Computed values

DFT-r2SCAN predicts that ScHf2Pt3 [#123] has a ρ_calc of 14.99 g/cm3, an average distance from each atom to its closest neighbor of 2.840 Å, a cell parameter a of 3.317 Å, a c-axis lattice parameter of 9.940 Å and a mean distance d_avg of the 14 nearest atoms from the Pt site of 3.062 Å.